First-principles data

Calculations on an ordered monolayer of the thiol C12H26S (R-SH → RS* + ½ H2, R = dodecyl) on pristine (111) facet of Rh (5.36 × 10¹⁴ molecules/cm², 1 per cell) with rev-vdW-DF2 (remark: not checked against measurements) yield a reaction energy per molecule relative to the uncoated surface and gas-phase molecules (negative = favorable) of -2.75 eV, a reaction energy per unit area relative to the uncoated surface and gas-phase molecules (negative = favorable) of -14.8 eV/nm² and a substrate workfunction (WF) before SAM deposition of 5.46 eV.

With r2SCAN+rVV10, we obtain for the polar Pca2₁ phase of HfO₂ with 12.5 cat.% Sc and compensating vacancies on 3.12% of O sites ((001) film, -2% biaxial strain, Hf₂₈Sc₄O₆₂ SQS cell, single domain, axis 1 = long axis, axis 3 ∥ P (fluorite reference)) (remark: not checked against measurements) a substrate-clamped piezoelectric constant d33,f in the out-of-plane direction of -1.34 pm/V.

With PBEsol on r2SCAN+rVV10 geometries, we obtain for an unsupported 6-cation-layer (001) slab cleaved from ferroelectric o-HfO₂ (Pca21) (polar axis along c, 1 × (O → 2 Cl) per face per 26 Å² cell, face polarity as cut) (remark: not checked against measurements) an energy of the parent bulk crystal relative to the bulk monoclinic (P21/c) phase of 60.0 meV per cation.

With RPBE//r2SCAN+rVV10, we obtain for the reaction NH3(g) + CH3* → NH2* + CH4(g) (exchange with a surface group; the molecule's H atom bonds to the surface group's C atom, and the rest of the molecule stays on the surface) at a surface Ga atom on otherwise H-covered GaN(0001), strained by +1.5% in its plane (H on three top atoms in four, a neighbouring Ga bears H, 1.08 nm² cell) (remark: not checked against measurements) an adsorption energy before reaction, E(adsorbed) − E(separated) of -1.13 eV, an energy of reaction between isolated reactants and isolated products of -0.54 eV, a product-complex energy relative to the separated reactants (products adsorbed, not yet desorbed) of -0.04 eV and an energy of desorption of the gaseous product of -0.50 eV.

With r2SCAN+rVV10, we obtain for MoCl₅ on clean Si(100)-p(2×2) with buckled dimers (not dissociated, surface concentration 0.85E14 cm-2) (remark: at best metastable, as a reacted form is lower in r2SCAN+rVV10) a surface deformation energy of 1.12 eV, a distortion energy of the adsorbate, E_dist,ads of 2.19 eV, a ΔE_int of the deformed adsorbate and slab of -7.87 eV, a nonlocal correlation contribution to the adsorption energy (dispersion) of -0.53 eV, a change in zero-point vibrational energy on adsorption of 0.02 eV and a top harmonic vibrational wavenumber of the adsorbate of 395 cm-1.

Calculations on an In atom (bonded to 6 O; 3.74 Å from the defect) at an O vacancy (charge +2; the missing O was bonded to 1 In, 1 Ga and 2 Zn; nearest metals Zn at 2.2 Å, Zn at 2.4 Å, In at 2.4 Å, Ga at 3.0 Å and In at 3.6 Å) in amorphous InGaZnO₄ (a-InGaZnO₄) with HSE06 on r2SCAN geometries (remark: such values missed their lab check, which had only other elements; a learned potential made the glass; includes a lasting rearrangement of the glass; the sign means little, as η is near 1) yield a ¹¹⁵In quadrupole coupling C_Q (eQV_zz/h) of 165 MHz.

With r2SCAN meta-GGA, we obtain for interstitial oxygen diffusion in Ti₂N in P4₂/mnm, No. 136 (at the highest saddle for diffusion in three dimensions, O next to 6 Ti, host N displaced off the lattice sites) (remark: rough, from a coarse k-mesh) a V_rel of 7.4 Å^3.

Calculations on the reaction O-GaMe2* + NH3 → O-GaMe(NH2)* + CH4 (co-reactant's ligand exchange; following O-H* + GaMe3 → O-GaMe2* + CH4; the grafted Ga is bonded to one O and one OH of the surface) on α-cristobalite SiO2(101) with 4.9 single silanols per nm² (1.63 nm² cell) with r2SCAN+rVV10 yield a ΔE_ZPE of the intrinsic activation barrier (adsorbed state → TS) of -0.09 eV, a ZPE contribution to the saddle-point energy relative to the separated reactants of 0.01 eV, a zero-point energy correction to the adsorption energy before reaction of 0.10 eV and a ΔE_ZPE of the overall reaction, from separated reactants to separated products of 0.00 eV.

With LAK on r2SCAN geometries, we obtain for an O atom (of a hydroxyl; neighbours Zn at 1.94 Å (which has 4 O), Zn at 2.11 Å (4 O), In at 2.30 Å (6 O); H at 0.975 Å; 0.98 Å from the defect) at interstitial H (charge +1; as a hydroxyl; nearest metals Zn at 2.3 Å, Zn at 2.5 Å, Zn at 2.5 Å, In at 2.6 Å and In at 2.7 Å) in amorphous In-Ga-Zn-O (In:Ga:Zn = 3:1:2) (remark: such values missed their lab check; a learned potential made the glass) a ¹⁷O QCC (C_Q) of -5.73 MHz and a quadrupole asymmetry parameter η of 0.45.

Calculations on Al at the Σ13 (431)[-111] symmetric tilt grain boundary in fcc Cu (1.02 solute atoms per nm²) with DFT (PBEsol) (remark: the same calculation in r2SCAN missed its lab check) yield a ΔE_seg of the lowest-energy segregation site vs. the most stable bulk Cu site (negative = favourable) of -0.24 eV.

With r2SCAN meta-GGA, we obtain for an O vacancy in a stack of orthorhombic Hf0.5Zr0.5O2 between W(001) electrodes (site bound to 1 Hf and 2 Zr in the o-Hf₀.₅Zr₀.₅O₂ layer, 4.0 Å away from the electrode's terminating plane at interface 2, defect density 7.5 × 10¹³ cm⁻²) (remark: one site in one model; only its sign was checked against measurements) a shift in electron barrier height (positive if the EWF increases) of -0.04 eV.

Calculations on the reaction Mo(CH₂CHCH₂)* + H* → Mo* + CH₃CHCH₂* on Mo(110) with RPBE//rev-vdW-DF2 yield an Ea relative to separately adsorbed reactants of 1.10 eV.

Calculations on the Mg_Si defect in the topmost plane of the Si-terminated (101̄2) surface of NbSi₂ with rev-vdW-DF2 yield a Mg z-coordinate relative to the top atoms of the clean slab (positive towards vacuum) of 0.63 Å, an off-center displacement of Mg of 0.70 Å, a distance between Mg and the closest Si atom of 2.87 Å, a distance between Mg and the closest Nb atom of 2.89 Å, a Bader charge on Mg of 0.95 e and a max. host atom displacement of 0.07 Å.

Calculations on the gas-phase reaction Te(NMe2)2 → TeH(NMe2) + MeN=CH2 with transition-state theory on PBE0-D3(BJ) (remark: not checked against measurements) yield a decadic logarithm of k∞ in s⁻¹ at a temperature of 200 °C of -6.2, a decadic logarithm of k∞ in s⁻¹ at a temperature of 300 °C of -2.7 and a decadic logarithm of k∞ in s⁻¹ at a temperature of 400 °C of -0.1.

With LAK on r2SCAN geometries, we obtain for an O atom (bonded to 4 In; 3.80 Å from the defect) at interstitial H (charge -1; as H on metal; nearest metals In at 2.0 Å, In at 2.0 Å, In at 2.6 Å, In at 2.8 Å and In at 3.4 Å) in amorphous In₂O₃ (a-In₂O₃) (remark: such values missed their lab check; a learned potential made the glass; usually not the lowest form at this charge) a ¹⁷O QCC (C_Q) of 2.57 MHz.

With r2SCAN-D4/SMD//B3LYP-D4, we obtain for H₃PO₄-mediated Si–O bond scission in the SiO₂ model cluster Si(OH)₃-OSi(OH)₃ in water (3 additional explicit waters, etchant concentration 1 mol/L, associative mechanism, alternative to the lowest-energy path located) (remark: this method missed its lab check) a Gibbs free energy of activation ΔG‡ at 25 °C for the greatest climb from the reactants or any previously reached minimum of 63.5 kJ/mol.